DFT results

According to r2SCAN+rVV10//rev-vdW-DF2, tetragonal zinc(II) bromide in I41/acd (remark: not checked against measurements) has a ΔfH at T = 298 K, harmonic, referenced to Zn(s) + Br2(g) at p(Br2) = 1 bar of -1.207 eV per atom.
At the HSE06 ΔSCF level, an O atom (bonded to 3 Al at 1.71 to 1.87 Å; 2.7 Å from the defect's centre; 5.2 Å into the amorphous Al2O3 from the interface at the Ga face (0001) of Al0.25Ga0.75N) at an O vacancy (charge +1; spin moment 1 μB; 3.2 Å into the amorphous Al2O3 from the interface at the N face (000-1) of Al0.25Ga0.75N) in a stack of Al2O3 film on the Al0.25Ga0.75N(0001) substrate (remark: atoms' shifts narrowly missed their lab check; one small model of the interface; the glass has partly ordered; the mean of any spin-split line) shows a ΔBE(O 1s) vs. the interior mean of defect-free amorphous Al2O3 of 0.88 eV.
According to r2SCAN ΔSCF on r2SCAN+rVV10 geometries, a surface N atom (bonded to 2 H and Si, and to Hf of the adsorbate; donating an H bond to N; level with the adsorbate-free surface's top heavy atom) beside the adsorbed product of the step N-H* + HfCl4 → N-HfCl3* + HCl on amorphous Si3N4 with 4.3 NH2 and 4.3 NH per nm² (coverage 0.86 per nm²) (remark: its lab check passed, but had no case like this; one small patch, and a learned potential made the glass; the surface is metastable, as it has a lower form; the product may have lower forms) has a N 1s BE (vs. E_vac of the adsorbate-free surface, one-point calibration to experiment) of 403.28 eV, a N 1s relative binding energy (substrate line set to zero) of 2.26 eV, a N 1s CLS in the initial-state approximation, relative to the substrate peak of 1.55 eV and a N 1s XPS shift due to final-state effects, measured from the substrate's own peak of 0.71 eV.
According to harmonic transition-state theory on r2SCAN+rVV10//rev-vdW-DF2, CH3CO* → CH3* + CO* over Ni-terminated δ-Ni2Si (100) (b < a < c) (remark: the same calculation in rev-vdW-DF2 missed its lab check on barriers) has a log₁₀ of the forward rate constant kf (s⁻¹) at 200 °C of 3.9, a log₁₀ of the forward rate constant kf (s⁻¹) at 300 °C of 5.6, a log₁₀ of the forward rate constant kf (s⁻¹) at 400 °C of 6.9 and a log10 of the reverse rate constant in s⁻¹ at 300 °C, per site at unit coverages of 0.1.
According to transition-state theory on r2SCAN+rVV10, the reaction O-H* + PH3 → O-PH2* + H2 on amorphous SiO2 with 4.1 OH per nm² (1.45 nm² cell, gas at 10 Pa) (remark: this method missed its lab check on sticking probabilities; one patch of a glass that a learned potential made; the slab has a lower form) has a log10(net TOF / s⁻¹) at 150 °C, without competing reactions of -28.6, a log10(net TOF / s⁻¹) at 250 °C, without competing reactions of -23.0, a log10(net TOF / s⁻¹) at 350 °C, without competing reactions of -19.2 and a log10(net TOF / s⁻¹) at 450 °C, without competing reactions of -16.4.
According to rev-vdW-DF2, the reaction Ru(cyclo[CCHCHCHCH])(C2H5)(CO)2* → Ru(C2H5)(CO)2* + cyclo[CCHCHCHCH]* on Ru(0001) (remark: this method missed its lab check; a ligand is bound by another atom than usual) has an energy barrier for the surface reaction from the adsorbed initial state of 1.14 eV.
According to B2GP-PLYP-D3(BJ)//ωB97X-D3(BJ), the reaction Mo(OAc)3(g) + e⁻ → Mo(OAc)2⁺(g) + OAc⁻(g) + e⁻ (remark: not checked against measurements) has a 0 K thermochemical threshold energy of 8.29 eV.
At the r2SCAN on r2SCAN+rVV10 geometries level, an unsupported 6-cation-layer (001) slab cleaved from ferroelectric o-HfO2 (Pca21) (polar c axis, 1×2 supercell, 3 F⁻ adsorbed on the positive surface and as many O replaced by F on the negative surface per 52 Å² cell) (remark: not checked against measurements) shows a total energy of the corresponding bulk phase relative to the bulk m-phase (P21/c) of 61.7 meV per cation.
According to r2SCAN+rVV10//rev-vdW-DF2, dissociation of adsorbed SiBr2I2 into SiBr2I* and I* on Si-terminated Mo3Si(110) (remark: not checked against measurements) has a reaction energy at infinite separation of the adsorbed species of -0.47 eV.
At the HSE06 (relaxed in HSE06) level, interstitial O in amorphous In-Zn oxide (In:Zn = 1:2) (at a site where it rests at charge 0 as a peroxide ion, with O bonded to Zn at 1.97 Å, Zn at 2.08 Å, and O bonded to In at 2.13 Å, In at 2.23 Å, Zn at 2.42 Å, Fermi level at the conduction band minimum, against ½O2) (remark: a learned potential made the glass; not checked against measurements, and a related check on crystals missed; one site in one model) shows an E^f (q = 0) of 1.14 eV, an E^f (q = -1) of 0.91 eV and an E^f (q = -2) of 0.29 eV.
According to ωB97M-V//ωB97X-D3(BJ), the gas-phase dissociation FeBr(CO)4⁺ → Fe(CO)4 + Br⁺ (remark: not checked against measurements; a ground state's spin is unsure) has a dissociation energy (T = 0 K) of 6.49 eV.
According to r2SCAN, W diffusion by exchange with a vacancy in cubic hafnium(III) nitride in Fm-3m (on the Hf sublattice, in a pair with one Hf vacancy) has a tungsten Bader net charge in the minimum-energy state of 1.22 e, a magnetic moment of W in the lowest-energy state of 0.0 μB, a relaxation volume in the lowest-energy state of -5.7 Å3 and a closest W-N contact in the lowest-energy structure of 2.25 Å.
According to r2SCAN, an In atom (neighbours O at 2.12, 2.19, 2.20, 2.28, 2.30 and 2.31 Å; nearest metal Ga at 3.13 Å; 3.01 Å from the defect) at interstitial H (charge 0; as H on metal; nearest metals In at 2.2 Å, In at 2.6 Å, Ga at 2.6 Å, In at 2.7 Å and In at 3.0 Å) in amorphous oxide with a metal composition of In:Ga:Zn = 4:1:1 (remark: a learned potential made the glass; the structure isn't a minimum in HSE06; this form is never the stable one in HSE06) has a local s spin magnetization inside the PAW sphere of -0.001 electrons, a p-electron spin moment of the atom within its PAW sphere of -0.001 electrons and a local d spin magnetization in the PAW sphere of 0.000 electrons.
According to rev-vdW-DF2, atomic Ir adsorbed on Si-terminated IrSi(011) (axes b < a < c) (periodic surface cell of 1.57 square nanometres) (remark: at best metastable in rev-vdW-DF2; lies above a mixture of thinner and denser layers in rev-vdW-DF2; may be far too high, as forms that rebuild the surface were set aside) has a work function at a coverage of 15.3 per nm² of 5.55 eV and a Bader net charge per adsorbed species (mean) at 15.3/nm² of -0.28 e.
According to harmonic transition-state theory on RPBE//rev-vdW-DF2, the reaction CH3CH(CH3)NCHCNC(CH2)CH3* + O* → CH3CH(CH3)NCHCNC(CH2)CH2* + OH* on the Ni(111) surface (remark: the barrier may be too low, as DFT didn't follow the whole path) has a log10 of the site-normalized forward rate constant in s⁻¹ at unit coverages, 200 °C of -0.2, a log10 of the site-normalized forward rate constant in s⁻¹ at unit coverages, 300 °C of 2.0, a log10 of the site-normalized forward rate constant in s⁻¹ at unit coverages, 400 °C of 3.6 and a log10 of the reverse rate constant in s⁻¹ at 300 °C, per site at unit coverages of 3.8.
According to r2SCAN+rVV10 with PBEsol's Born charges and ε∞, TiO2 in the anatase structure with Ti-site substitution of 4 Ce per 8 f.u. (single stress-free SQS cell, P21, axes as in undistorted anatase, a ≤ b, mechanically clamped monodomain at 0 K) (remark: this method missed its lab check; the anatase cell is probably only metastable; the anatase cell is partly reconstructed; functionals disagree on how polar it is) has a relative permittivity εr in the c direction from the D–E chord between ±1 MV/cm of 29.2, a Pc(Ec = 1 MV/cm) − Pc(0) for a field along c of 2.50 μC/cm2 and a Wst (1 MV/cm, E ∥ c) of 1.25 J/cm³.
At the r2SCAN level, V_Ni at the Si-terminated (011) surface of MnP-type NiSi (unreconstructed, termination with the lowest surface energy) (remark: this method missed its lab check on pure metals' adatoms; a lower path may exist) shows a migration barrier along [100] of 1.28 eV and an activation energy for diffusion along [100] (formation + migration), stoichiometric crystal at 300 °C of 2.04 eV.
According to B3LYP-D4/C-PCM, the second intermediate in the aqueous cleavage of the Sn-O bond of Sn(OH)3-OSn(OH)3 (a cluster model of SnO2) by two HF (3 further explicit waters, etchant at 1 mol/L, its parts already together, a path on which the metal first binds the new group; at this point: with the bond whole and a new group other than water on the metal) has a Sn–O distance to the leaving group of 2.126 Å.
At the RPBE + transition-state theory with a kT/h prefactor level, regular Si-Si bond near the Si4O5N2/Si(001) interface (1.0 Å into the Si from interface 1, total charge 0, reaction: Si-Si + H2 → Si-H + H-Si) (remark: one path at one site in one model; not checked against measurements) shows a log10 of the forward rate constant (s⁻¹) from the ZPE-corrected barrier at 125 °C of -15.2, a log10 of the forward rate constant (s⁻¹) from the ZPE-corrected barrier at 400 °C of -3.5, a log10(k_reverse [s⁻¹]) at 125 °C, incl. ZPE of -5.5 and a log10(k_reverse [s⁻¹]) at 400 °C, incl. ZPE of 2.3.
According to r2SCAN, Mg on B's site in BN in F-43m (charge -1) (remark: such values missed their lab check) has an initial-state N 1s core-level shift (CLS) in binding energy vs. pristine bulk, mean over 4 atoms 1.8 Å from the defect centre of -2.28 eV.
According to r2SCAN+rVV10//rev-vdW-DF2, SiF(CH3)3(a) → SiF(CH3)2(a) + CH3(a) on the molybdenum (110) surface (remark: not checked against measurements) has a reaction energy at infinite separation of the adsorbed species of -1.15 eV.
At the ωB97M-V/SMD//B3LYP-D4 with no outer waters level, the reaction [TiO(H2O)5]²⁺ + C2H4O2 ⇌ [TiO(C2H4O2)(H2O)4]²⁺ + H2O in aqueous solution (ligand, in any protonation state: acetate) (remark: not checked against measurements, and ωB97M-V/SMD's mean absolute error on binding constants is 8.1 log units) shows a decadic logarithm of Keq at 25 °C of -2.8 and a standard free energy of reaction (ΔG°_r, 25 °C) of 15.9 kJ mol⁻¹.
According to harmonic transition-state theory on RPBE//rev-vdW-DF2, H2* + F* → HF* + H* on IrAl (110), mixed Al–Ir terminated surface (remark: only an estimate, as no saddle converged) has a log10 of the site-normalized forward rate constant in s⁻¹ at unit coverages, 200 °C of 9.6, a log10 of the site-normalized forward rate constant in s⁻¹ at unit coverages, 300 °C of 9.7, a log10 of the site-normalized forward rate constant in s⁻¹ at unit coverages, 400 °C of 9.8 and a log10 of the reverse rate constant in s⁻¹ at 300 °C, per site at unit coverages of 11.6.
At the transition-state theory with Eckart tunneling on r2SCAN-D4//ωB97X-D3(BJ) level, the gas-phase reaction HfI4 + cyclo[OSiH2OSiH2OSiH2OSiH2] → Hf(OSiH2OSiH2OSiH2OSiH2I)I3 (second reactant: a molecular model of a siloxane ring of four Si; surface modeled: silica) (remark: not checked against measurements; another of the model's groups binds in the highest saddle, which may lie too low) shows a log10 of the high-pressure-limit rate constant (cm³ molecule⁻¹ s⁻¹) at 100 °C of -24.9, a log10 of the high-pressure-limit rate constant (cm³ molecule⁻¹ s⁻¹) at 200 °C of -23.1, a log10 of the high-pressure-limit rate constant (cm³ molecule⁻¹ s⁻¹) at 300 °C of -21.8 and a log10 of the high-pressure-limit rate constant (cm³ molecule⁻¹ s⁻¹) at 400 °C of -20.8.